Simulation summary

surface reaction HCOOH_ads → CHOH_ads + O_ads on Mo(110) with 7.1 × 10¹⁴ cm⁻² of preadsorbed CO, periodic surface cell of 1.12 square nanometres by harmonic transition-state theory on rev-vdW-DF2 (remark: this method missed its lab check on clean surfaces' barriers; the barrier may be far too high, as the top wasn't joined to the reactant; any barrier to entering the layer is left out; no saddle, as the path falls straight to the products) => log10 of the reactive uptake coefficient at 300 °C, excluding site blocking by the layer 0.0
reaction Ru(CH2CHCH2)2(cod)* → Ru(cyclo[CCH2CH2CHCHCH2CH2CH])(CH2CHCH2)2* + H* on Ru(0001) precovered with 1.9 CH2CHCH2 per nm², 1.59 nm² cell, cod: 1,5-cyclooctadiene by harmonic transition-state theory on RPBE//rev-vdW-DF2 (remark: the barrier may be too high, as the path starts above the reactants' lowest state; any barrier to entering the layer is left out; may be too fast, as any rise to the separated fragments isn't counted) => log10 of the reactive uptake coefficient at 300 °C, excluding site blocking by the layer -30.1
reaction Rh(MeCp)(chd)* → Rh(cyclo[CH2CHCHCHCHCH])(MeCp)* + H* on Rh(111) precovered with 7.6 CO per nm², 1.57 nm² cell, chd: 1,3-cyclohexadiene by harmonic transition-state theory on RPBE//rev-vdW-DF2 (remark: the barrier may be too high, as the path starts above the reactants' lowest state; any barrier to entering the layer is left out; may be too fast, as any rise to the separated fragments isn't counted) => log10 of the reactive uptake coefficient at 300 °C, excluding site blocking by the layer -13.6